DFT results

one excess Be atom in hydrogenated a-SiCN at 39 at.% H, charge state 0, averaged over cells by DFT-r2SCAN (remark: the glass is a bond-switching model) => atoms-in-molecules charge of Be at the migration TS 1.67 e, saddle-point net spin moment for migration 0 μ_B, Be nearest-neighbor distance at the top of the migration barrier 1.42 Å, host strain energy at the saddle point of the hop 5.97 eV
excess Be atom in non-crystalline SiO$_{2}$, charge state +2, averaged over the lowest-energy site in each cell by DFT-r2SCAN (remark: a learned potential made the glass) => Bader effective charge of Be, positive for electron loss 1.77 e, spin moment of the whole cell (N↑ − N↓) 0 μ_B
gallium phosphide (No. 216), Be_Ga at the (110) APB, after shear displacement parallel to the boundary plane, starting from the ideal structure, defect charge q = -1 by r²SCAN (VASP) => Bader charge of Be at the site nearest the fault plane 1.5 e, distance from Be on the site closest to the fault plane to its nearest P neighbor 2.175 Å, off-site shift Δr(Be) at the site closest to the fault 0.14 Å, net atomic charge of Be from Bader analysis, far from the fault 1.6 e, distance from Be to its nearest P neighbor in the bulk-like region far from the fault 2.205 Å, distance of the Be atom from its ideal site in the bulk-like region far from the fault 0.00 Å
excess Be atom in non-crystalline Si$_{3}$N$_{4}$, charge state 0, averaged over the lowest-energy site in each cell by DFT-r2SCAN (remark: a learned potential made the glass; the guest binds to a flaw of the glass in some cells) => Bader effective charge of Be, positive for electron loss 1.73 e, spin moment of the whole cell (N↑ − N↓) 0 μ_B
Mo (Im-3m), Be on Mo's site at the top of the slip by 1/2[11-1] on (112) by DFT-r2SCAN => Bader charge of Be at the site nearest the fault plane 0.82 e, d$_{min}$(Be–X) at the site nearest the fault plane, X = any neighboring atom 2.527 Å, net atomic charge of Be from Bader analysis, far from the fault 0.70 e, Be nearest-neighbour distance far from the fault plane 2.72 Å, relaxation volume at a bulk-like site far from the fault plane -4.8 Å3
zinc oxide (No. 186), Be substituting for Zn at an IDB*-type inversion domain boundary on (10-10), in the q = 0 charge state by DFT-r2SCAN => Bader charge of Be at the site nearest the fault plane 1.77 e, d$_{min}$(Be–X) at the site nearest the fault plane, X = any neighboring atom 1.698 Å, net atomic charge of Be from Bader analysis, far from the fault 1.77 e, Be nearest-neighbour distance far from the fault plane 1.698 Å, relaxation volume at a bulk-like site far from the fault plane -12.5 Å3
alpha-beryllium oxide, H$_{\mathrm{i}}$–V$_{\mathrm{O}}$ pair, charge -1, atom: Be with 4 O at 1.60 to 1.65 Å, 3.1 Å from the defect by DFT-r2SCAN => ground-state partial charge on beryllium from Bader analysis 1.72 e, Be Bader charge variation ΔQ with respect to the perfect lattice 0.00 e
aluminum nitride (No. 186), substitutional Be solute on the Al site at the (0001) growth fault (I1), in the q = -1 charge state by DFT-r2SCAN => Bader charge of Be at the site nearest the fault plane 1.73 e, d$_{min}$(Be–X) at the site nearest the fault plane, X = any neighboring atom 1.836 Å, net atomic charge of Be from Bader analysis, far from the fault 1.73 e, Be nearest-neighbour distance far from the fault plane 1.827 Å